Computed values

Within DFT-r2SCAN, Ti9Ge in Amm2 is found to have an E_form of -0.14 eV/atom.